gaseous TaCl4, name: tantalum tetrachloride by binary-encounter-Bethe (BEB) theory on G0W0 levels//ωB97X-D3(BJ) (remark: not checked against measurements) → total electron-impact ionization cross section Q_ion(50 eV) 17.4 Å², total electron-impact ionization cross section Q_ion(70 eV) 18.0 Å², total electron-impact ionization cross section Q_ion(100 eV) 17.3 Å², total electron-impact ionization cross section Q_ion(200 eV) 13.3 Å², total electron-impact ionization cross section Q_ion(500 eV) 7.65 Å², total electron-impact ionization cross section Q_ion(1000 eV) 4.59 Å²
gaseous Si(NsBu2), name: (di-sec-butylamido)silicon by binary-encounter-Bethe (BEB) theory on G0W0 levels//ωB97X-D3(BJ) (remark: not checked against measurements) → total electron-impact ionization cross section Q_ion(50 eV) 28.8 Å², total electron-impact ionization cross section Q_ion(70 eV) 29.9 Å², total electron-impact ionization cross section Q_ion(100 eV) 28.6 Å², total electron-impact ionization cross section Q_ion(200 eV) 22.2 Å², total electron-impact ionization cross section Q_ion(500 eV) 12.8 Å², total electron-impact ionization cross section Q_ion(1000 eV) 7.69 Å²
gaseous In(NH2)2, name: diamidoindium by binary-encounter-Bethe (BEB) theory on G0W0 levels//ωB97X-D3(BJ) (remark: not checked against measurements) → total electron-impact ionization cross section Q_ion(50 eV) 10.0 Å², total electron-impact ionization cross section Q_ion(70 eV) 10.6 Å², total electron-impact ionization cross section Q_ion(100 eV) 10.4 Å², total electron-impact ionization cross section Q_ion(200 eV) 8.50 Å², total electron-impact ionization cross section Q_ion(500 eV) 5.18 Å², total electron-impact ionization cross section Q_ion(1000 eV) 3.20 Å²
gaseous Si(OMe), name: methoxosilicon by binary-encounter-Bethe (BEB) theory on G0W0 levels//ωB97X-D3(BJ) (remark: not checked against measurements) → total electron-impact ionization cross section Q_ion(50 eV) 8.25 Å², total electron-impact ionization cross section Q_ion(70 eV) 8.51 Å², total electron-impact ionization cross section Q_ion(100 eV) 8.13 Å², total electron-impact ionization cross section Q_ion(200 eV) 6.32 Å², total electron-impact ionization cross section Q_ion(500 eV) 3.67 Å², total electron-impact ionization cross section Q_ion(1000 eV) 2.21 Å²
gaseous RhCp(CO)(OH2), name: aqua(carbonyl)(cyclopentadienyl)rhodium by binary-encounter-Bethe (BEB) theory on G0W0 levels//ωB97X-D3(BJ) (remark: not checked against measurements) → total electron-impact ionization cross section Q_ion(50 eV) 24.7 Å², total electron-impact ionization cross section Q_ion(70 eV) 26.0 Å², total electron-impact ionization cross section Q_ion(100 eV) 25.5 Å², total electron-impact ionization cross section Q_ion(200 eV) 20.6 Å², total electron-impact ionization cross section Q_ion(500 eV) 12.3 Å², total electron-impact ionization cross section Q_ion(1000 eV) 7.48 Å²
gaseous W(CO)5(py), name: pentacarbonyl(pyridine)tungsten by binary-encounter-Bethe (BEB) theory on Hartree-Fock orbitals with an ωB97M-V threshold (remark: not checked against measurements; its ionization threshold is unsure) → total electron-impact ionization cross section Q_ion(50 eV) 27.1 Å², total electron-impact ionization cross section Q_ion(70 eV) 29.5 Å², total electron-impact ionization cross section Q_ion(100 eV) 29.6 Å², total electron-impact ionization cross section Q_ion(200 eV) 24.5 Å², total electron-impact ionization cross section Q_ion(500 eV) 14.9 Å², total electron-impact ionization cross section Q_ion(1000 eV) 9.20 Å²
gaseous RuEt(CO), name: carbonyl(ethyl)ruthenium by binary-encounter-Bethe (BEB) theory on G0W0 levels//ωB97X-D3(BJ) (remark: not checked against measurements) → total electron-impact ionization cross section Q_ion(50 eV) 16.4 Å², total electron-impact ionization cross section Q_ion(70 eV) 17.2 Å², total electron-impact ionization cross section Q_ion(100 eV) 16.7 Å², total electron-impact ionization cross section Q_ion(200 eV) 13.4 Å², total electron-impact ionization cross section Q_ion(500 eV) 7.98 Å², total electron-impact ionization cross section Q_ion(1000 eV) 4.86 Å²
gaseous Mo(acac), name: (acetylacetonato)molybdenum by binary-encounter-Bethe (BEB) theory on G0W0 levels//ωB97X-D3(BJ) (remark: not checked against measurements; a ground state's spin is unsure) → total electron-impact ionization cross section Q_ion(50 eV) 21.8 Å², total electron-impact ionization cross section Q_ion(70 eV) 22.9 Å², total electron-impact ionization cross section Q_ion(100 eV) 22.3 Å², total electron-impact ionization cross section Q_ion(200 eV) 17.8 Å², total electron-impact ionization cross section Q_ion(500 eV) 10.6 Å², total electron-impact ionization cross section Q_ion(1000 eV) 6.42 Å²